Calculated properties

r2SCAN gives the (101) surface of Mo4BSi (P4/mcc) (7.4 Å film) a surface formation energy of 2.68 J/m².
mBEEF predicts that the (10-10) ZrTiGe surface (P-62m) (18.3 Å thin film) (remark: doubtful: it includes the strain energy of another functional's geometry) has a surface formation energy of 2.19 J/m².
LDA predicts that Y2RhZn6 (P-3m1) (remark: doubtful: it includes the strain energy of another functional's geometry) has a ΔHf of -0.36 eV atom⁻¹.
PET-OMAD-S (machine-learned potential) predicts that Nb2S5 (C2/c) has a modulus of rigidity (Hill average) of 25.11 GPa, a polycrystalline Young's modulus (Hill) of 60.52 GPa, a highest Γ-point phonon frequency of the simulation cell of 428.4 cm^-1, a Hill-averaged Poisson ratio of 0.205, a longitudinal sound velocity vl (polycrystalline) of 4.097 km/s and a transverse elastic wave velocity in the polycrystal of 2.495 km/s.
r2SCAN gives Ac4O4Br3Cl (I4mm) a mean electronic dielectric constant ε∞ of 3.984, a static refractive index n(0) averaged over directions of 1.996 and a Δn (ne − no) of -0.038.
BEEF-vdW predicts that a neutral Th monovacancy in ThTa2O7 (P-1) (40 atoms/cell) has a net μ_spin per cell of 2 μB and a max. atomic spin moment ms of 0.498 μB.
LDA gives ScHfIrCo (F-43m) a net magnetic moment μ of 0.14 Bohr magnetons per atom.
r2SCAN predicts that Nb3AlC (Cmcm) has a crystal density of 7.022 g/cm³, a mean nearest-neighbor separation of 2.296 angstrom, a lattice parameter a of 3.245 angstrom, a lattice parameter b of 10.87 angstrom, a c-axis length of 8.517 angstrom and a mean Al–neighbor distance (8 nearest neighbors) of 2.740 angstrom.